First-principles data

Zn6SSe5 [P3m1]; r²SCAN; hole mass (harmonic mean over directions) 0.364 m_e
Y2In2Se3S3 [Cm]; rVV10; mean electron effective mass 0.20 electron masses
AlCaPdSi₂ [I4̄m2]; r²SCAN; density of states within about 0.2 eV of the Fermi level 0.207 states/eV per atom; Drude plasma energy (mean over directions) 4.561 eV; Drude plasma energy (in the basal plane) 4.813 eV; Drude plasma energy (along c) 4.009 eV; resistivity times mean free path, ρλ (mean over directions) 19.93 10⁻¹⁶ Ω m²; resistivity times mean free path, ρλ (in the basal plane) 18.54 10⁻¹⁶ Ω m²
B₂NiPd [Pmn2₁]; PBEsol (remark: without LO-TO splitting); highest zone-center phonon frequency 766 cm⁻¹
S₃Sc₂ [Fddd]; PBEsol (remark: without LO-TO splitting); highest zone-center phonon frequency 369 cm⁻¹
Hg₃Se₂Te [C2]; PBE0-1/3+SOC; theoretical smallest direct gap 1.854 eV
AcCsTe₂ [P6₃/mmc]; r²SCAN (remark: without LO-TO splitting); highest zone-center phonon frequency 134 cm⁻¹
CInLaN₂O₂ [P3m1]; vdW-DF3-opt1; volume 14.6 Å³ per atom
MoNb₂Zn [P4/mmm]; r²SCAN-L; volume 16.5 Å³ per atom
AlInNi₂Pt₂Ti₂ [P4̄m2], +1% [001] uniaxial strain; OFR2; volume 14.5 Å³ per atom
CdPb₃S₂Te₂ [Pmmm]; SevenNet-l3i5 (machine-learned potential); highest zone-centre vibration of the computed cell 136.1 cm⁻¹
Au₂BaSn₂ [P2₁/m]; r²SCAN (remark: without LO-TO splitting); highest zone-center phonon frequency 148 cm⁻¹